GGA-PBEsol predicts that ZnSnPAs (#24) (-1.5% uniaxial deformation along [001]) has a lattice constant a of 5.740 Å, a lattice constant b of 5.767 Å, a lattice constant c of 11.35 Å, a density of 5.129 g/cm³, a mean distance to the nearest neighbour of 2.425 Å and a shortest distance from As to its first shell of neighbours of 2.443 Å.
GGA-PBE gives Y₂Fe₅Ni₅ (#38) (biaxial ε_∥ = +2%, (001) plane) a lattice constant a of 8.191 Å, a lattice constant b of 4.950 Å, a lattice constant c of 8.576 Å, a density of 7.168 g/cm³, a mean distance to the nearest neighbour of 2.528 Å and a shortest distance from Y to its first shell of neighbours of 2.787 Å.